* CuTaF8 (P2_1/c): r2SCAN+rVV10 enthalpy of formation -2.75 eV/atom
* InVO3 (P21/c), no spin: r2SCAN+U enthalpy of formation -1.94 eV/atom
* HfRu2Te6 (Pnnm): r2SCAN+rVV10 enthalpy of formation -0.41 eV/atom
* Be4BP (I4_1/amd): r2SCAN enthalpy of formation -0.14 eV/atom
* GdSc3O6 (Pc): r2SCAN enthalpy of formation -3.79 eV/atom
* MgGeBi2 (R3m): r2SCAN+rVV10 enthalpy of formation -0.02 eV/atom
* RuVO5 (Pbcm): r2SCAN+rVV10 enthalpy of formation -1.78 eV/atom
* ordered Hg0.5Zn0.5F2 (Cmc2_1): r2SCAN enthalpy of formation -2.02 eV/atom
* Tm2Te (P6_3/mmc): PBEsol enthalpy of formation -0.75 eV/atom
* MnFeIn2O6 (Ibca): r2SCAN+U enthalpy of formation -1.85 eV/atom
* LiRuGe (Cmcm): r2SCAN enthalpy of formation -0.32 eV/atom
* LiMnSe2 (P-31m): r2SCAN enthalpy of formation -0.98 eV/atom
* Ca3RhBi3 (Pnma): r2SCAN+rVV10 enthalpy of formation -0.75 eV/atom
* tin dioxide (I-42d): r2SCAN+U enthalpy of formation -1.50 eV/atom; vs experiment: SnO2 (rutile, P42/mnm): formation enthalpy -138.8 kcal/mol
* LaCu3Sb2 (P4/nmm): r2SCAN+rVV10 enthalpy of formation -0.39 eV/atom
* NiCoO3 (R-3): r2SCAN+U+rVV10 enthalpy of formation -1.04 eV/atom
* PdZrO3 (P2_1): r2SCAN enthalpy of formation -2.41 eV/atom
* CuScAlO4 (P2/c): r2SCAN enthalpy of formation -2.74 eV/atom
* Ni3Cu (I4/mmm): r2SCAN enthalpy of formation 0.04 eV/atom
* NbFeBe4 (F-43m): r2SCAN enthalpy of formation -0.17 eV/atom
* Zn2InN (R-3m): r2SCAN enthalpy of formation 0.18 eV/atom
* zinc-blende palladium hydride: r2SCAN+rVV10 enthalpy of formation -0.12 eV/atom
* Sr3TiO5 (P4/mmm), treated as non-magnetic: r2SCAN enthalpy of formation -3.25 eV/atom
* Ba3Ru2P4 (Aem2): r2SCAN enthalpy of formation -1.13 eV/atom